With ωB97X-D3(BJ), we obtain for gaseous Ti(MeCp)F3 (name: trifluoro(methylcyclopentadienyl)titanium) a largest F-Ti-MeCp angle of 115 degrees.